ZrCl4 adsorbed on β-Si3N4(0001) bearing 6.0 Si–H bonds and 6.0 NH groups per nm² (0.67 intact molecules per nm²) was studied in RPBE-D3//r2SCAN+rVV10 (remark: not checked against measurements), where its electronic adsorption energy ΔE_ads, exothermic negative equals -0.69 eV.
SiH(CH3)3_ad on the molybdenum (110) facet already bearing Cp ligands at a surface density of 2.3 nm⁻² (A = 1.75 nm²) was studied in r2SCAN+rVV10//rev-vdW-DF2 (remark: the same calculation in rev-vdW-DF2 missed its lab check on clean surfaces; an adsorbed state may be short-lived), where its adsorbate binding energy (negative = attractive) equals -0.76 eV.
Within rev-vdW-DF2, CH3 on Si-terminated C54 TiSi2(111) with a preadsorbed titanium density of 17.6 × 10¹⁴ atoms/cm² (A = 1.36 nm²) (remark: this method missed its lab check on clean surfaces; the program warned about an electronic state) is found to have an adsorbate binding energy (negative = attractive) of -2.83 eV and a change in adsorbate binding energy from the clean surface (positive = weakened, negative = strengthened) of -0.65 eV.
Within RPBE-D3//r2SCAN+rVV10, adsorbed C2H4 on an unsupported WS2 monolayer (0.72 intact molecules per nm²) (remark: not checked against measurements) is found to have an electronic adsorption energy ΔE_ads, exothermic negative of -0.23 eV.
Within ωB97M-V//r2SCAN+rVV10, CHF3 over fluorinated rutile SnO2(110) bearing F at 4.7 nm⁻² in terminal and 4.7 nm⁻² in bridging sites (0.78 intact molecules per nm²) (remark: not checked against measurements; depends on the slab's thickness) is found to have an electronic adsorption energy ΔE_ads, exothermic negative of -0.33 eV.
HCl adsorbed on Al/Cu-terminated θ-CuAl2(101) was studied in RPBE//rev-vdW-DF2 (remark: the same calculation in rev-vdW-DF2 missed its lab check), where its adsorbate binding energy (negative = attractive) equals 0.02 eV.
Within r2SCAN+rVV10, GeH4 on alpha-cristobalite SiO2(101) bearing 4.9 surface F per nm² (0.61 intact molecules per nm²) (remark: not checked against measurements) is found to have an electronic adsorption energy ΔE_ads, exothermic negative of -0.21 eV.
GaEt3 adsorbed on bare hexagonal La2O3(0001) (0.83 intact molecules per nm²) was studied in ωB97M-V//r2SCAN+rVV10 (remark: not checked against measurements), where its electronic adsorption energy ΔE_ads, exothermic negative equals -1.85 eV.
Within rev-vdW-DF2, AlH(CH3)2(ads) on (Al,Co)-terminated CoAl(110) with preadsorbed Al (14.3 nm⁻²) (A = 0.91 nm²) (remark: this method missed its lab check on clean surfaces; it may split as it lands) is found to have an adsorbate binding energy (negative = attractive) of -1.74 eV.
Si2H6* on Si-precovered Ru(10-15), 5.9 Si nm⁻² (A = 1.35 nm²) was studied in optB88-vdW//rev-vdW-DF2 (remark: the same calculation in rev-vdW-DF2 missed its lab check on clean surfaces; an adsorbate has partly split; an adsorbed state may be short-lived; it may split as it lands), where its adsorbate binding energy (negative = attractive) equals -3.11 eV.
Within RPBE//rev-vdW-DF2, MoF5 adsorbed on Si-terminated Mo3Si(110) precovered with 8.9 Si per nm² (1.35 nm² cell) (remark: the same calculation in rev-vdW-DF2 missed its lab check on clean surfaces) is found to have an adsorbate binding energy (negative = attractive) of -0.76 eV.
(CH3)2NNH2 adsorbed on Ir(111) precovered with 2.9 PF3 per nm² (1.03 nm² cell) was studied in optB88-vdW//rev-vdW-DF2 (remark: the same calculation in rev-vdW-DF2 missed its lab check on clean surfaces), where its adsorbate binding energy (negative = attractive) equals -2.05 eV and its change in adsorbate binding energy from the clean surface (positive = weakened, negative = strengthened) equals -0.22 eV.